Simulation summary

compound	symmetry	system	functional	remark	defect formation enthalpy ΔH_f [eV]
ScPd7P2	No. 139	neutral P monovacancy, 30-atom supercell, referenced to the pure elements	N12	doubtful: it includes the strain energy of another functional's geometry	2.25